DFT results

With DFT-PBEsol, we obtain for the point defect In$_{Zn}$ in ScZnAlO$_{4}$ (space group R3m) (at a (0001) biaxial strain of -3% (ordered structure's axes), site fraction 1/4) a substitutional energy of 2.00 eV.